Calculated properties

self-diffusion along the (210)[001] Σ5 symmetric tilt grain boundary of fcc Cu
functional: RPBE
remark: the same calculation in r2SCAN missed its lab check
diffusion barrier of the Cu vacancy along [001]: 0.25 eV
diffusion barrier of the Cu vacancy along [1-20]: 0.28 eV
Cu SIA migration energy along [001]: 0.43 eV
Cu SIA migration energy along [1-20]: 0.63 eV